Calculated properties

Task: estimate the PBEsol + dilute-defect thermodynamics result for the point defect Si_Ta in Ta2Si in I4/mcm, No. 140 (remark: not checked against measurements).
Answer: effective defect formation energy in the stoichiometric compound at low temperature 2.50 eV